Sr₄V₄O₁₁ (Pm) by r²SCAN+U => atomic volume 12.4 A^3/atom